reaction Mo(N(CH3)2)4(g) + 3 BH3(g) → Mo(s) + 3 BH2N(CH3)2(g) + HN(CH3)2(g) + H2(g); RPBE//rev-vdW-DF2 (remark: this method missed its lab check, putting depositions too far uphill); electronic energy change of the reaction, ΔE -6.60 eV; Gibbs free energy change at 200 °C for gaseous reactants and products each at 1 bar -6.90 eV; Gibbs free energy change at 300 °C for gaseous reactants and products each at 1 bar -7.01 eV; Gibbs free energy change at 400 °C for gaseous reactants and products each at 1 bar -7.11 eV
4H-silicon carbide, Si monovacancy paired with a substitutional B impurity at the Si site, Si(h)–Si(h) pair, M = 1 μB (q = 0), M = 0 μB (q = -1); r²SCAN (remark: the same atoms are lower as another defect; may be a broken-symmetry spin state; the spin is unsure; such values missed their lab check); energy released on relaxing charge state 0 from the equilibrium geometry of charge state -1 to its own 0.32 eV; electron–phonon coupling strength (Huang–Rhys factor) in charge state 0, from the geometry of charge state -1 6.4; effective phonon frequency ħΩ for charge state 0 in the 0/-1 configuration coordinate diagram 41 meV; energy released on relaxing charge state -1 from the equilibrium geometry of charge state 0 to its own 0.43 eV; electron–phonon coupling strength (Huang–Rhys factor) in charge state -1, from the geometry of charge state 0 6.7; effective phonon frequency ħΩ for charge state -1 in the 0/-1 configuration coordinate diagram 57 meV
the gas-phase dissociative electron attachment e⁻ + PtCl2 → PtCl⁻ + Cl; PBE0-D3(BJ)//ωB97X-D3(BJ) (remark: not checked against measurements); thermochemical threshold at 0 K 1.48 eV
indium phosphide, substitutional Nb impurity at the In site, neutral charge state, spin magnetic moment 2 μB; r2SCAN + T-matrix and Boltzmann transport (remark: this method missed its lab check; leaves out scattering by the defect's spin or reorientation); phonon thermal conductivity at 300 K and a defect density of 1 × 10¹⁷ cm⁻³ 64.2 W m-1 K-1; kL (300 K, defect conc. 1e18 cm⁻³) 63.7 W m-1 K-1; phonon thermal conductivity at 300 K and a defect density of 1 × 10¹⁹ cm⁻³ 59.3 W m-1 K-1; κL at 300 K with 1 × 10²⁰ defects/cm³ 39.9 W m-1 K-1; κL at 300 K with 1 × 10²¹ defects/cm³ 18.1 W m-1 K-1
amorphous 1:1:4 indium-gallium-zinc oxide, Zn atom (bonded to 4 O; 3.20 Å from the defect) at interstitial H (charge -1; as a hydroxyl; nearest metals In at 2.5 Å, Zn at 2.7 Å, Zn at 2.7 Å, Zn at 2.7 Å and Zn at 2.7 Å); r²SCAN (remark: such values missed their lab check; a learned potential made the glass; metals trap two of the electrons, and in HSE06 such forms are almost never as stable as charge +1; includes a lasting rearrangement of the glass); ⁶⁷Zn quadrupole coupling constant (C_Q) 14.8 MHz; quadrupolar asymmetry parameter ηQ 0.43
amorphous HfO2 with 6.7 OH per 100 Å² of surface, H2O adsorbed on a full inhibitor layer of butanethiol (bound by BuSH + OH* → C4H9S* + H2O; 3.3 per nm²), surface cell area 1.19 nm²; r2SCAN+rVV10 (remark: one patch of a glass that a learned potential made); shortest O–Hf distance between the molecule and the surface (O in the molecule, Hf in the surface) 2.41 Å; shortest H–O distance between the molecule and the surface (H in the molecule, O in the surface) 2.26 Å; Bader charge of the adsorbate 0.02 e
amorphous In-Ga-Zn oxide (In:Ga:Zn = 1:3:6), O atom (bonded to 2 Ga and 1 Zn; 3.68 Å from the defect) at interstitial H (charge -1; as a hydroxyl; nearest metals Zn at 2.3 Å, Zn at 2.4 Å, Ga at 2.4 Å, Zn at 2.7 Å and Zn at 2.9 Å); HSE06 on r2SCAN geometries (remark: such values missed their lab check; a learned potential made the glass; metals trap two of the electrons, and in HSE06 such forms are almost never as stable as charge +1); ¹⁷O NMR quadrupolar coupling parameter C_Q 4.90 MHz
gas-phase abstraction Mo((CH3)3CN)2(N(CH3)2)2 + H → Mo(CH3C(CH2)(CH3)N)((CH3)3CN)(N(CH3)2)2 + H2; transition-state theory with Eckart tunneling on ωB97M-V//ωB97X-D3(BJ) (remark: not checked against measurements); log10(k∞/cm³ molecule⁻¹ s⁻¹) at 100 °C -16.1; log10(k∞/cm³ molecule⁻¹ s⁻¹) at 200 °C -14.9; log10(k∞/cm³ molecule⁻¹ s⁻¹) at 300 °C -14.1; log10(k∞/cm³ molecule⁻¹ s⁻¹) at 400 °C -13.5